short-circuited Re(0001)/Hf₀.₅Zr₀.₅O₂(111)/Re(0001) capacitor with a polar Pca2_1 film, 6 cation planes thick, ordered alloy, hcp Re strained to fit the film, abrupt single-domain model, polarization counted from cubic fluorite, at the interface that the polarization points toward; r2SCAN+rVV10 (remark: not checked against measurements); area-normalised count of contacts from film zirconium to electrode rhenium: 17.7 per nm²; minimum distance between Zr in the film and Re in the electrode: 3.14 Å; average contact length d_avg from zirconium in the film to rhenium in the electrode: 3.47 Å